Formula  Space group  Case  Method  Remark  Lattice thermal conductivity within one 100 nm grain (a) [W/(m K)]  Lattice thermal conductivity within one 100 nm grain (b) [W/(m K)]  Lattice thermal conductivity within one 100 nm grain (c) [W/(m K)]
Hf5Ge4  Pnma  at 300 K  DFT (r2SCAN)  metallic, and in good metals electrons carry most of the heat; the lattice part leaves out scattering by electrons, so may be too high  2.5  2.1  2.1
NaSrBO3  P21/c  at 300 K  DFT (r2SCAN)  -  1.8  1.5  1.6
FeIn2Se4  I-42m  at 600 K  r2SCAN+rVV10  -  1.7  1.7  1.6
Sr6YFe(BO3)6  R-3  at 600 K  r2SCAN+U  -  1.1  1.1  1.3
KGd2CuS4  Cmcm  300 K  DFT (r2SCAN)  -  3.3  1.2  1.5
Sc3CrO6  R-3  300 K  r2SCAN+U  -  11  11  9.7
Cs2Gd6N2Te7  C2/m  at 300 K  r2SCAN+rVV10  -  0.41  1.6  0.48
Sn5O6  P21/c  300 K  r2SCAN+rVV10  -  0.77  3.2  4.2